First-principles data

rev-vdW-DF2//r²SCAN+rVV10 gives H2Se adsorbed on α-cristobalite SiO2(101) with 2.4 OSiMe3 and 2.4 OH per nm² (coverage 0.61 per nm², intact) (remark: not checked against measurements; one of several forms of this termination) an adsorption energy (negative if bound) of -0.39 eV. ωB97M-V//r²SCAN+rVV10 gives NH2-adsorbed hydroxylated m-HfO2 (001) surface, 7.6 bridging OH groups/nm² (non-dissociative adsorption, θ = 0.95 nm⁻²) (remark: not checked against measurements) an adsorption energy (negative if bound) of -0.91 eV. r²SCAN+rVV10 gives HBr on a Si(100)-(2×1) slab whose dimer atoms each carry one F (non-dissociative adsorption, θ = 0.85 nm⁻²) (remark: not checked against measurements) an adsorption energy (negative if bound) of -0.22 eV. r²SCAN+rVV10 gives POCl3-adsorbed hydroxylated α-Al2O3 (0001) surface, 15.3 bridging OH groups/nm² (non-dissociative adsorption, θ = 0.73 nm⁻²) (remark: not checked against measurements) an adsorption energy (negative if bound) of -0.57 eV.